{"compound": "CaYSc2Se4", "space_group": "P2/m", "method": "r2SCAN", "absorption of a small sphere in water (400 to 700 nm) [μm²/μm³]": 26, "absorption of a small sphere in water (700 to 1350 nm) [μm²/μm³]": 21}
{"compound": "Ag3Zn", "space_group": "Pmmn", "method": "r2SCAN", "absorption of a small sphere in water (400 to 700 nm) [μm²/μm³]": 20, "absorption of a small sphere in water (700 to 1350 nm) [μm²/μm³]": 1.0}
{"compound": "Ti4ZnC2As", "space_group": "P-6m2", "method": "r2SCAN", "absorption of a small sphere in water (400 to 700 nm) [μm²/μm³]": 15, "absorption of a small sphere in water (700 to 1350 nm) [μm²/μm³]": 7.0}
{"compound": "Nb2Fe3Ni", "space_group": "P63/mmc", "method": "r2SCAN", "absorption of a small sphere in water (400 to 700 nm) [μm²/μm³]": 11, "absorption of a small sphere in water (700 to 1350 nm) [μm²/μm³]": 3.2}
{"compound": "Sc6Se2S3", "space_group": "C2/m", "method": "r2SCAN", "absorption of a small sphere in water (400 to 700 nm) [μm²/μm³]": 41, "absorption of a small sphere in water (700 to 1350 nm) [μm²/μm³]": 6.9}
{"compound": "BaNiPtGe2", "space_group": "I-4m2", "method": "r2SCAN", "absorption of a small sphere in water (400 to 700 nm) [μm²/μm³]": 25, "absorption of a small sphere in water (700 to 1350 nm) [μm²/μm³]": 6.5}
{"compound": "Ca3AuGa2", "space_group": "Cmmm", "method": "r2SCAN", "absorption of a small sphere in water (400 to 700 nm) [μm²/μm³]": 33, "absorption of a small sphere in water (700 to 1350 nm) [μm²/μm³]": 4.5}
{"compound": "Hf2Ni3IrSi4", "space_group": "P-4m2", "method": "r2SCAN", "absorption of a small sphere in water (400 to 700 nm) [μm²/μm³]": 12, "absorption of a small sphere in water (700 to 1350 nm) [μm²/μm³]": 5.6}
{"compound": "TaHS", "space_group": "P-3m1", "method": "r2SCAN+rVV10", "absorption of a small sphere in water (400 to 700 nm) [μm²/μm³]": 8.2, "absorption of a small sphere in water (700 to 1350 nm) [μm²/μm³]": 3.1}
{"compound": "Ni2PdTe3", "space_group": "P21/m", "method": "r2SCAN+rVV10", "absorption of a small sphere in water (400 to 700 nm) [μm²/μm³]": 26, "absorption of a small sphere in water (700 to 1350 nm) [μm²/μm³]": 6.0}
{"compound": "Y2HfSi2", "space_group": "P4/mbm", "method": "r2SCAN", "absorption of a small sphere in water (400 to 700 nm) [μm²/μm³]": 15, "absorption of a small sphere in water (700 to 1350 nm) [μm²/μm³]": 6.2}
{"compound": "Sc3Rh4In", "space_group": "R-3m", "method": "r2SCAN", "absorption of a small sphere in water (400 to 700 nm) [μm²/μm³]": 19, "absorption of a small sphere in water (700 to 1350 nm) [μm²/μm³]": 5.8}